When cubic Al$_{7}$Hf (Fm$\bar{3}$m, no. 225) is calculated with r2SCAN, the atomic volume is 16.6 Å^3/atom.

We ran r2SCAN+rVV10 on monoclinic PaTl$_{2}$K$_{3}$Se$_{6}$ (C2/m, no. 12) and found that its atomic volume is 30.0 Å^3/atom.

When orthorhombic Pt$_{2}$Ca$_{2}$Ba (Cmc2$_{1}$, no. 36) is calculated with r2SCAN, the atomic volume is 28.2 Å^3/atom.

When praseodymium aluminum germanide (Pr2AlGe6) (C2/m) is calculated with r2SCAN, the atomic volume is 21.5 Å^3/atom.

We ran r2SCAN on hexagonal NbRhBa$_{2}$O$_{6}$ (P6$_{3}$/mmc, no. 194) and found that its atomic volume is 13.7 Å^3/atom.

We ran r2SCAN on orthorhombic InRhCa$_{3}$ (Fmmm, no. 69) and found that its atomic volume is 27.0 Å^3/atom.

We ran r2SCAN on rhombohedral Ho$_{3}$CeNa$_{4}$S$_{8}$ (R$\bar{3}$m, no. 166) and found that its atomic volume is 23.0 Å^3/atom.

When monoclinic CuTlIF$_{2}$ (P2$_{1}$/m, no. 11) is calculated with r2SCAN, the atomic volume is 21.8 Å^3/atom.

We ran r2SCAN on tetragonal Rh$_{4}$VTi$_{5}$ (P4/mmm, no. 123) and found that its atomic volume is 14.8 Å^3/atom.

We ran r2SCAN on trigonal NdTbO$_{2}$CN$_{2}$ (P3m1, no. 156) and found that its atomic volume is 14.9 Å^3/atom.

We ran r2SCAN on orthorhombic AlMo$_{6}$W$_{5}$ (Immm, no. 71) and found that its atomic volume is 15.7 Å^3/atom.

When cubic IrFe$_{4}$Nb (F$\bar{4}$3m, no. 216) is calculated with r2SCAN, the atomic volume is 13.0 Å^3/atom.

When HfNb2B4 (Immm) is calculated with r2SCAN, the atomic volume is 10.8 Å^3/atom.

When orthorhombic Al$_{16}$Pd$_{9}$La$_{2}$ (Immm, no. 71) is calculated with r2SCAN, the atomic volume is 16.9 Å^3/atom.

We ran r2SCAN on tetragonal Pd$_{2}$NiCr (P4/mmm, no. 123) and found that its atomic volume is 13.7 Å^3/atom.

We ran r2SCAN on La5Si2Sb (I4/mcm) and found that its atomic volume is 30.2 Å^3/atom.

We ran r2SCAN+rVV10 on tetragonal TlHCl$_{2}$ (I4/mcm, no. 140) and found that its atomic volume is 23.7 Å^3/atom.

We ran r2SCAN on monoclinic VFe$_{2}$S$_{4}$ (Cm, no. 8) and found that its atomic volume is 16.5 Å^3/atom.

We ran r2SCAN+rVV10 on monoclinic C$_{10}$H$_{14}$O$_{2}$ (P2$_{1}$, no. 4) and found that its atomic volume is 8.4 Å^3/atom.

We ran r2SCAN on hexagonal ZnMgBa (P$\bar{6}$2m, no. 189) and found that its atomic volume is 31.0 Å^3/atom.

When GeAsP (P21) is calculated with r2SCAN+rVV10, the atomic volume is 22.5 Å^3/atom.

We ran r2SCAN on tetragonal AlPdSrSi$_{2}$ (I$\bar{4}$m2, no. 119) and found that its atomic volume is 18.6 Å^3/atom.

We ran r2SCAN on Ho4O4(BO3)Cl (P21/c) and found that its atomic volume is 13.7 Å^3/atom.

When beta-Al$_{3}$Dy is calculated with r2SCAN, the atomic volume is 19.1 Å^3/atom.

When orthorhombic MnTaHf (Imma, no. 74) is calculated with r2SCAN, the atomic volume is 17.3 Å^3/atom.

We ran r2SCAN+rVV10 on monoclinic RuCsH$_{2}$Cl$_{8}$ (C2/m, no. 12) and found that its atomic volume is 25.8 Å^3/atom.

When tetragonal Pt$_{15}$Mg$_{4}$Y (P4/mmm, no. 123) is calculated with r2SCAN, the atomic volume is 15.6 Å^3/atom.

We ran r2SCAN on trigonal ZnRhKH$_{6}$ (P312, no. 149) and found that its atomic volume is 11.8 Å^3/atom.

When monoclinic Hg$_{3}$TlSe$_{2}$ (C2/m, no. 12) is calculated with r2SCAN+rVV10, the atomic volume is 27.5 Å^3/atom.

We ran r2SCAN+rVV10 on rhombohedral U$_{3}$InCs$_{3}$S$_{8}$ (R$\bar{3}$m, no. 166) and found that its atomic volume is 30.8 Å^3/atom.

We ran r2SCAN+rVV10 on monoclinic HfMgK$_{2}$Se$_{4}$ (P2/m, no. 10) and found that its atomic volume is 25.6 Å^3/atom.

When monoclinic SnCa$_{2}$SrTe$_{4}$ (P2/m, no. 10) is calculated with r2SCAN+rVV10, the atomic volume is 33.5 Å^3/atom.